* Si0.5Ge0.5(100)-(2×1), with one Cl on each dimer atom, surface Ge atom (bonded to Cl and 2 Ge, and to F of the adsorbate; 2.1 Å below the adsorbate-free surface's top heavy atom) beside reacted XeF2 (split into Xe (with no bond to the surface), F (on Ge and Si) and F (on Si)), coverage 0.82 per nm²: r²SCAN+rVV10 (remark: one random arrangement of the alloy; other products may be lower) bonded Ge–Cl distance 2.12 angstrom, shortest Ge–Ge bond length 2.42 angstrom, largest bonded Ge–Ge distance 2.46 angstrom, distance from surface Ge to the bonded F atom of the adsorbate 2.02 angstrom